Computed values

Calculations on a (0001) slab of PdTe2 (palladium ditelluride) (space group P-3m1) with r2SCAN+rVV10 yield a surface energy per unit area of 0.4 J/m².
With DFT (r2SCAN), we obtain for Ba3MgSi8 (space group R32) a total magnetic moment per atom of 0.0 μB per atom.
With Boltzmann equation in r2SCAN+U, we obtain for Cu3O2(BO3) (space group P21/c) (remark: without scattering by spins) a κL,max/κL,min (r2SCAN+U, 300 K) of 1.6, a lattice thermal conductivity along the least conductive direction at 300 K (r2SCAN+U) of 3.71 W/(m·K) and an average lattice thermal conductivity at 300 K from the Boltzmann transport equation with r2SCAN+U of 4.90 W/(m·K).
With hybrid DFT (HSE06), we obtain for YTa7O19 (yttrium heptatantalate) (space group P-6c2) a calculated energy gap of 4.8 eV.